Computed values

In4Bi3As [Pm-3m, no. 221] was studied in r2SCAN+rVV10, where its enthalpy of formation equals 0.03 eV atom⁻¹.
Within r²SCAN, NdIr3B2 [P6/mmm] is found to have an enthalpy of formation of -0.71 eV atom⁻¹.
La2Pd3Si [R-3m, no. 166] was studied in r²SCAN, where its enthalpy of formation equals -0.81 eV atom⁻¹.
Within HSE06+D3, LiAsO3 [R3c, no. 161] (no spin) is found to have an enthalpy of formation of -1.58 eV atom⁻¹.